Computed values

We ran PBEsol+D3 on S (space group P3221) (+0.75% biaxial strain in the (0001) plane) and found that its hole mass (harmonic mean over directions) is 1.427 m_e, its energy relative to the unstrained cell is 0.294 meV/atom and its mean in-plane stress, positive in tension is 0.272 GPa.

When SnSi5Ge6 (space group C2) (+1% uniaxial strain along [010]) is calculated with GFN1-xTB (tight binding), the hole mass (harmonic mean over directions) is 0.169 m_e, the energy relative to the unstrained cell is 0.535 meV/atom and the uniaxial stress, positive in tension is 0.728 GPa.

We ran LDA on MoWTe4 (space group P-6m2) (remark: doubtful) and found that its hole mass (harmonic mean over directions) is 1.449 m_e.

When Y2InGaO6 (space group P-6m2) (+2% biaxial strain in the (0001) plane) is calculated with WC, the hole mass (harmonic mean over directions) is 1.074 m_e.

We ran LDA on ZrSiC2 (space group R3m) and found that its hole mass (harmonic mean over directions) is 0.763 m_e.

When YSc3Al2N6 (space group C2) (+2% biaxial strain in the (001) plane) is calculated with GGA-PBE, the hole mass (harmonic mean over directions) is 0.412 m_e, the energy relative to the unstrained cell is 12.35 meV/atom and the mean in-plane stress, positive in tension is 8.550 GPa.

We ran GLLB-SC on Sn3SiO8 (space group P2/m) and found that its hole mass (harmonic mean over directions) is 1.795 m_e.

When CdZnS2 (space group P-4m2) (at 1.5 GPa) is calculated with GGA-PBEsol, the hole mass (harmonic mean over directions) is 0.317 m_e.

We ran LAK on Pb2CO3Br2 (space group P4/mbm) (at 2.5 GPa) and found that its hole mass (harmonic mean over directions) is 0.815 m_e.

When a sheet of WSSe (+1.6% biaxial strain in its plane) is calculated with GFN1-xTB (tight binding), the hole mass (harmonic mean over directions) is 1.150 m_e, the energy relative to the unstrained cell is 6.189 meV/atom and the mean in-plane stress, positive in tension is 1.967 N/m.

We ran r²SCAN on MnTiO3 (space group R3c) (at 2 GPa) (remark: doubtful) and found that its hole mass (harmonic mean over directions) is 4.649 m_e.

We ran r²SCAN on HfZrTi2S8 (space group P3m1) (remark: doubtful: the gap is so narrow that the bands may be inverted) and found that its hole mass (harmonic mean over directions) is 0.538 m_e.